Simulation summary

Q: What does r²SCAN give for the point defect F(i) in monoclinic Fe7Ni3 (C2/m)?
A: The F binding energy (one added atom) is -0.18 eV, the ΔV on adding one F atom is 14.8 Å3 and the difference in total cell magnetic moment (with minus without one interstitial F atom) is 0.17 μB.

Q: What does r²SCAN give for the point defect F(i) in rhombohedral CuGe64 (R-3m)?
A: The F binding energy (one added atom) is 2.46 eV, the ΔV on adding one F atom is -0.8 Å3 and the difference in total cell magnetic moment (with minus without one interstitial F atom) is 0.00 μB.

Task: estimate the r²SCAN result for interstitial F in Fe4Pt (I4/m) (remark: with a doubt in its output).
Answer: F binding energy (one added atom) -0.19 eV

Task: estimate the r²SCAN result for the point defect F(i) in tetragonal Ru2Ge3.
Answer: F binding energy (one added atom) 0.29 eV, ΔV on adding one F atom 10.2 Å3 and difference in total cell magnetic moment (with minus without one interstitial F atom) 1 μB

Q: What does r²SCAN give for interstitial F in Hf5ZrC4 (C2/m)?
A: The F binding energy (one added atom) is 4.38 eV, the ΔV on adding one F atom is 2.1 Å3 and the difference in total cell magnetic moment (with minus without one interstitial F atom) is 1.05 μB.

Q: What does r²SCAN give for interstitial F in CaGd4O7 (P-1) (remark: may include the filling of a band, with the framework broken)?
A: The F binding energy (one added atom) is 2.06 eV.

Task: estimate the r²SCAN result for the point defect F(i) in orthorhombic Sc4ZrN5 (Immm).
Answer: F binding energy (one added atom) 0.48 eV, ΔV on adding one F atom 12.3 Å3 and difference in total cell magnetic moment (with minus without one interstitial F atom) 0.00 μB

Q: What does r²SCAN give for the point defect F(i) in hexagonal ScHf5 (P-62m)?
A: The F binding energy (one added atom) is 4.10 eV, the ΔV on adding one F atom is 6.5 Å3 and the difference in total cell magnetic moment (with minus without one interstitial F atom) is 0.00 μB.